Simulation summary

Formula, Case, Theory, Remark, Result
Ge vacancy near the SiO2/strained Si0.5Ge0.5(001) interface (in-plane lattice parameter of Si), "2.0 Å into the Si0.5Ge0.5 from interface 2, at a site bonded to 1 Ge + 3 Si", TASK, one site in one model; a nearby site is lower; a lower state of another sort isn't counted; the defect moves or rebonds away from this site; includes a wider rearrangement of the stack; not converged with the cell's size; the same calculation in HSE06 missed its lab check, effective correlation energy U (charge -1) 0.10 eV
"fluorinated m-ZrO2(001) [7.5 bridging F nm⁻², 3.7 O nm⁻² → 2 F each]", 1.07 nm² cell, HSE06//r2SCAN+rVV10, -, highest occupied level of the slab's upper half (relative to vacuum) -10.54 eV; lowest unoccupied level of the slab's upper half (relative to vacuum) -4.84 eV